DFT results

B6N3Sb2P (space group P31m) by PBE+rVV10L (remark: doubtful: it includes the strain energy of another functional's geometry) => E<sub>mix</sub> (ref. B<sub>2</sub>NP and B<sub>2</sub>NSb, both P3m1) 52.52 meV/atom